Computed values

PBEsol run on Hf₅TiN₆ in #155, neutral V_Hf (site 2 of 2), pure-element reservoirs, 48-atom supercell finished: formation energy = 4.47 eV
PBEsol run on AuGaSe₂ in #84, neutral Au_Se, pure-element reservoirs, 32-atom supercell finished: formation energy = 2.18 eV